Calculated properties

We ran PET-OMat-S (machine-learned potential) on trigonal Na2Cu2BrClI2 in #156 (m/n superlattice, m = 2, n = 2) and found that its E_f is -0.96 eV/atom.
When TaNbMo6 in P4/mmm (1 + 1 superlattice) is calculated with MACE-MPA-0 (machine-learned potential), the E_f is -0.09 eV/atom.
When PtAuAg2 in R-3m (1 + 1 superlattice) is calculated with WC (remark: doubtful: it includes the strain energy of another functional's geometry), the E_f is -0.04 eV/atom.
When hexagonal MoAs in #187 is calculated with hybrid DFT (HSE06) (remark: doubtful: it includes the strain energy of another functional's geometry), the E_f is -0.32 eV/atom.
When TaMoIrRh in Pmmm is calculated with DFT (r2SCAN), the E_f is -0.44 eV/atom.
When BeMg2SSe2 in Imm2 is calculated with hybrid DFT (HSE06), the E_f is -1.23 eV/atom.
When cubic NbCd3 in #221 is calculated with vdW-DF-cx, the E_f is 0.08 eV/atom.
We ran PET-OMAD-S (machine-learned potential) on monoclinic YPtSiGe in #12 (m/n superlattice, m = 2, n = 2) and found that its E_f is -0.95 eV/atom.
We ran DFT (PBEsol) on Ti2Ta2NbWCo2 in P-4m2 (2 + 2 superlattice) and found that its E_f is -0.12 eV/atom.
We ran hybrid DFT (HSE06) on hexagonal PbMgSeTe in #186 and found that its E_f is -0.80 eV/atom.
When rhombohedral Mg4Co2Zn3Cd3 in #166 (m/n superlattice, m = 1, n = 1) is calculated with MACE-MPA-0 (machine-learned potential), the E_f is 0.00 eV/atom.
We ran MACE-MPA-0 (machine-learned potential) on triclinic Zn2SiGeP2Sb2 in #1 (m/n superlattice, m = 1, n = 1) and found that its E_f is -0.11 eV/atom.